PBEsol gives an unsupported nanowire of diameter 1.06 nm with its axis along [111], made of intermetallic CoAl [Pm-3m] (38 atoms per repeat, as Al19Co19) a fractional coordination loss 1 − ⟨Z⟩/Z_bulk of the ideal cut (neighbors within 2.93 Å) of 23 % and an undercoordinated atom fraction (as cut, before relaxation) of 63 %.